According to r2SCAN, monoclinic Ti2BN (Cm, no. 8) has a crystallographic density D_x of 4.90 g/cm³, an energy relative to competing phases of 36 meV atom⁻¹, a cohesive energy E_c of 6.52 eV per atom and a N(E_F) of 0.33 per eV per atom.
According to r²SCAN+rVV10, rhombohedral GaThTe3 (R-3, no. 148) has a crystallographic density D_x of 6.36 g/cm³, an energy relative to competing phases of 125 meV atom⁻¹ and a cohesive energy E_c of 4.28 eV per atom.
At the r2SCAN level, trigonal Tl2Sc4N3 (P-3m1, no. 164) shows a crystallographic density D_x of 7.50 g/cm³, a cohesive energy E_c of 5.32 eV per atom and a N(E_F) of 0.388 per eV per atom.
At the r2SCAN level, tetragonal SrPdSe (I4/mmm, no. 139) shows a crystallographic density D_x of 5.19 g/cm³, an energy relative to competing phases of 431 meV atom⁻¹ and a cohesive energy E_c of 3.96 eV per atom.
According to r²SCAN+rVV10, rhombohedral Th2BiSe (R-3m, no. 166) has a crystallographic density D_x of 10.49 g/cm³, an energy relative to competing phases of 21 meV atom⁻¹, a cohesive energy E_c of 5.73 eV per atom and a N(E_F) of 0.78 per eV per atom.
At the r²SCAN+rVV10 level, Li2VO3(OH) (P21) shows a crystallographic density D_x of 2.58 g/cm³, an energy relative to competing phases of 37 meV atom⁻¹ and a cohesive energy E_c of 4.99 eV per atom.
According to r2SCAN, MoGaB (Cmcm) has a crystallographic density D_x of 8.42 g/cm³, an energy relative to competing phases of 43 meV atom⁻¹, a cohesive energy E_c of 5.20 eV per atom and a N(E_F) of 0.23 per eV per atom.
According to r²SCAN+rVV10, monoclinic InAlN2 (Cm, no. 8) has a crystallographic density D_x of 5.54 g/cm³, an energy relative to competing phases of 58 meV atom⁻¹ and a cohesive energy E_c of 4.85 eV per atom.
At the r²SCAN+rVV10 level, tetragonal ZnTlGaSb2 (P4bm, no. 100) (no spin) shows a crystallographic density D_x of 7.38 g/cm³, a cohesive energy E_c of 2.65 eV per atom and a N(E_F) of 0.038 per eV per atom.
According to r2SCAN, tetragonal Mg3Pd20Si6 (I4/mmm, no. 139) has a crystallographic density D_x of 8.77 g/cm³, an energy relative to competing phases of 53 meV atom⁻¹, a cohesive energy E_c of 4.58 eV per atom and a N(E_F) of 0.21 per eV per atom.
At the r²SCAN+rVV10 level, orthorhombic Ga2SbAs (Pmc21, no. 26) shows a crystallographic density D_x of 5.50 g/cm³ and a cohesive energy E_c of 3.27 eV per atom.
According to r2SCAN, cubic La3Cu3Sb4 (I-43d, no. 220) has a crystallographic density D_x of 7.53 g/cm³, an energy relative to competing phases of -6 meV atom⁻¹ and a cohesive energy E_c of 4.31 eV per atom.
At the r2SCAN level, monoclinic ScAlB2O6 (C2/c, no. 15) shows a crystallographic density D_x of 3.90 g/cm³, an energy relative to competing phases of 5 meV atom⁻¹ and a cohesive energy E_c of 6.82 eV per atom.
At the r2SCAN level, monoclinic Lu4Hf2Ta4SiC8 (P2/m, no. 10) shows a crystallographic density D_x of 11.79 g/cm³ and an energy relative to competing phases of 79 meV atom⁻¹.
At the r2SCAN level, Er6RuPd2 (P-62m) shows a crystallographic density D_x of 10.25 g/cm³, an energy relative to competing phases of 46 meV atom⁻¹ and a N(E_F) of 1.13 per eV per atom.
According to r²SCAN+rVV10, NaAuSc6I12 (R-3) has a crystallographic density D_x of 5.03 g/cm³, an energy relative to competing phases of -1 meV atom⁻¹ and a cohesive energy E_c of 3.70 eV per atom.
According to r2SCAN, orthorhombic Sc2SiS (Cmcm, no. 63) has a crystallographic density D_x of 3.48 g/cm³, an energy relative to competing phases of 0 meV atom⁻¹, a cohesive energy E_c of 5.42 eV per atom and a N(E_F) of 0.44 per eV per atom.
According to r²SCAN+rVV10, rhombohedral NaInSe2 (R-3m, no. 166) has a crystallographic density D_x of 5.19 g/cm³, an energy relative to competing phases of -63 meV atom⁻¹ and a cohesive energy E_c of 3.31 eV per atom.
At the r²SCAN+rVV10 level, Na7Cu2Ag2TlAs4 (P1) shows a crystallographic density D_x of 4.82 g/cm³, an energy relative to competing phases of 25 meV atom⁻¹ and a cohesive energy E_c of 2.70 eV per atom.
At the r2SCAN level, tetragonal LaYO2 (P4mm, no. 99) shows a crystallographic density D_x of 4.54 g/cm³, an energy relative to competing phases of 73 meV atom⁻¹, a cohesive energy E_c of 6.55 eV per atom and a N(E_F) of 0.26 per eV per atom.
According to r2SCAN, monoclinic Mn5O4 (Cm, no. 8) has a crystallographic density D_x of 5.44 g/cm³, an energy relative to competing phases of 158 meV atom⁻¹ and a cohesive energy E_c of 4.60 eV per atom.
According to r²SCAN+rVV10, monoclinic LiLu2AgO4 (P2/m, no. 10) has a crystallographic density D_x of 7.92 g/cm³ and a cohesive energy E_c of 5.95 eV per atom.
At the r2SCAN level, monoclinic Ba2YF7 (C2/c, no. 15) shows a crystallographic density D_x of 5.45 g/cm³, an energy relative to competing phases of 39 meV atom⁻¹ and a cohesive energy E_c of 5.73 eV per atom.
At the r2SCAN level, diopside (CaMgSi2O6) shows a crystallographic density D_x of 3.27 g/cm³, an energy relative to competing phases of -16 meV atom⁻¹ and a cohesive energy E_c of 6.21 eV per atom. Experimentally, it has a density of 3.29 g/cm³ (diopside, specific gravity).